ωB97X-D3(BJ) gives gaseous CF3OCHF2⁻ (doublet, in loosely held pieces, anion of: difluoromethyl trifluoromethyl ether) a shortest C–F distance of 1.343 angstrom, a shortest C–H distance of 1.102 angstrom and a shortest C–O distance of 1.230 angstrom.
ωB97X-D3(BJ) predicts that gaseous Htfac⁺ (doublet, rearranged, cation of: trifluoroacetylacetone (enol)) has a shortest C–F distance of 1.315 angstrom, a shortest C-C distance of 1.460 Å, a shortest C–O distance of 1.221 angstrom and a shortest C–H distance of 1.094 angstrom.